Simulation summary

Within ωB97M-V/C-PCM//B3LYP-D4, the reaction in water in which HF, acting with HCl, cleaves the Si–Ge bond of a Si(GeH$_3$)(OH)$_2$-GeH$_3$ cluster used to model SiGe (3 further explicit waters, etchant at 1 mol/L, its parts already together, associative path) (remark: this method missed its lab check; ωB97M-V's barriers for Ge and SiGe are far above those from measured etch rates) is found to have an overall free-energy barrier ΔG‡ (25 °C, largest climb from the reactants or any earlier minimum) of 82.1 kJ mol⁻¹ and a log10(k$_{Eyring}$/s⁻¹) per bond at 25 °C with 1 mol/L pre-associated etchant of -1.6.

A recoiling O atom in SiO2 (α-quartz structure, bonded to 2 Si, 180-atom cell at 0 K, kicked about 3° off [000-1], 45° from pointing at a bonded neighbour, on a line that passes 1.2 Å from the Si atom 1.1 Å ahead) was studied in r2SCAN molecular dynamics (remark: not checked against measurements), where its E$_{stored}$ (relaxed defects, E$_{PKA}$ = 20.6 eV) equals 9.14 eV.

the gas-phase reaction SiCl3OH → SiCl2O + HCl was studied in r2SCAN+rVV10//ωB97M-V (remark: the same calculation in ωB97M-V missed its lab check on main-group barriers; the saddle lies below the separated products), where its single-step activation enthalpy at 298 K equals 240.8 kJ mol⁻¹.

An arsenic-for-nitrogen substitution in beta-silicon nitride (P6$_3$/m) (charge -1, spin 1/2, on the N site with 3 Si at a mean 1.74 Å, about C1 symmetry, nucleus: Si with 4 N at 1.73 to 1.76 Å, 3.17 Å from the atom with the most spin) was studied in PBEsol on HSE06 geometries (remark: this charge is never the stable one; the isotropic part lacks core polarization), where its ²⁹Si a$_{iso}$ equals -100 MHz and its ²⁹Si anisotropic HFCC A$_{aniso}$ (A∥ = A$_{iso}$ + 2A_aniso) equals -3.57 MHz.

An O atom (bonded to 1 In, 2 Ga and 1 Zn; 3.05 Å from the defect) at interstitial H (charge -1; as H on metal; nearest metals Zn at 1.6 Å, Zn at 2.0 Å, Zn at 2.6 Å, Ga at 3.1 Å and Ga at 3.2 Å) in amorphous InGaZnO4 of low density (5.53 g/cm³) was studied in r2SCAN meta-GGA (remark: not checked against measurements; a learned potential made the glass; usually not the lowest form at this charge; without the cell's charged background, about 0.2 eV higher per unit of positive charge; with the core hole its sign may differ), where its initial-state ΔBE(O 1s) vs. the O mean in the defect-free film equals 0.07 eV and its ΔE$_B$(O 1s, initial state) with respect to the same site in the defect-free cell equals -0.11 eV.

Within HSE06 (relaxed in HSE06), interstitial O$_2$ in amorphous Ga-Zn-O (Ga:Zn = 1:2) (at a site beside a void where it rests at charge 0 as a triplet O2 molecule, with O bonded to no metal, and O bonded to Zn at 2.48 Å) (remark: a learned potential made the glass; not checked against measurements, and a related check on crystals missed; one site in one model; includes a lasting rearrangement of the glass) is found to have an E$_c$ − ε(2-/0) of 0.72 eV, an E$_c$ − ε(-/0) of 0.76 eV and an E$_c$ − ε(2-/-) of 0.69 eV.

Within r2SCAN meta-GGA, hafnium (Hf) (P6$_3$/mmc) is found to have a lattice parameter a of 3.193 Å and a unit cell dimension c of 5.037 Å.

TiSi2 (Fddd) (C54 structure, axes b < a < c, in biaxial tension in (001), equal strains in the plane, free along its normal) was studied in r2SCAN meta-GGA, where its volume strain ε$_V$ at 0.8% in-plane biaxial strain equals 1.4 %, its volume strain ε$_V$ at 2% in-plane biaxial strain equals 3.6 %, its volume strain ε$_V$ at 4% in-plane biaxial strain equals 7.1 %, its volume strain ε$_V$ at 6% in-plane biaxial strain equals 10.6 %, its volume strain ε$_V$ at 8% in-plane biaxial strain equals 14.2 % and its volume strain ε$_V$ at 10% in-plane biaxial strain equals 17.8 %.